Crystal  Space group  Case  Functional  Remark  Result
ZrO2  P42/nmc  Ni on Zr's site  HSE  -  distance from the Ni atom to its nearest neighbour, O (charge -1) 1.91 Å; displacement of the Ni atom from the lattice site (charge -1) 0.00 Å; distance from the Ni atom to its nearest neighbour, O (charge -2) 2.02 Å; displacement of the Ni atom from the lattice site (charge -2) 0.27 Å; distance from the Ni atom to its nearest neighbour, O (charge -3) 1.95 Å; displacement of the Ni atom from the lattice site (charge -3) 1.10 Å
rutile TiO2  P42/mnm, tetragonal  nickel substituting for titanium  DD-RSH-CAM  this charge state isn't settled  distance from the Ni atom to its nearest neighbour, O (charge 0) 1.90 Å; displacement of the Ni atom from the lattice site (charge 0) 0.14 Å; distance from the Ni atom to its nearest neighbour, O (charge -2) 2.06 Å; displacement of the Ni atom from the lattice site (charge -2) 0.00 Å; distance from the Ni atom to its nearest neighbour, O (charge -4) 2.05 Å; displacement of the Ni atom from the lattice site (charge -4) 0.01 Å
rhombohedral TiZrPb2O6  R3m, rhombohedral  nickel substituting for lead, on the 3a site with 9 O neighbours at a mean 2.77 Å  r²SCAN  this charge state isn't settled  distance from the Ni atom to its nearest neighbour, O (charge -2) 1.90 Å; displacement of the Ni atom from the lattice site (charge -2) 1.66 Å
tetragonal PbTiO3  P4mm  interstitial Ni  HSE  this charge state isn't settled  distance from the Ni atom to its nearest neighbour, O (charge +3) 1.83 Å; distance from the Ni atom to its nearest neighbour, O (charge +2) 1.84 Å; distance from the Ni atom to its nearest neighbour, O (charge +1) 1.98 Å; distance from the Ni atom to its nearest neighbour, O (charge 0) 1.98 Å
cubic TiSrO3  -  interstitial nickel  DD-RSH-CAM  -  distance from the Ni atom to its nearest neighbour, O (charge +4) 1.76 Å; distance from the Ni atom to its nearest neighbour, O (charge +3) 1.76 Å; distance from the Ni atom to its nearest neighbour, O (charge +2) 1.84 Å; distance from the Ni atom to its nearest neighbour, O (charge +1) 2.00 Å; distance from the Ni atom to its nearest neighbour, O (charge 0) 1.99 Å
wurtzite BeO  P63mc  interstitial Ni  HSE  -  distance from the Ni atom to its nearest neighbour, O (charge +3) 1.81 Å; distance from the Ni atom to its nearest neighbour, O (charge +2) 1.85 Å; distance from the Ni atom to its nearest neighbour, O (charge +1) 1.86 Å; distance from the Ni atom to its nearest neighbour, O (charge 0) 1.76 Å; distance from the Ni atom to its nearest neighbour, O (charge -2) 1.78 Å
alpha-Al2O3  -  nickel substituting for aluminum  HSE  this charge state isn't settled  distance from the Ni atom to its nearest neighbour, O (charge +1) 1.87 Å; displacement of the Ni atom from the lattice site (charge +1) 0.11 Å; distance from the Ni atom to its nearest neighbour, O (charge 0) 1.88 Å; displacement of the Ni atom from the lattice site (charge 0) 0.05 Å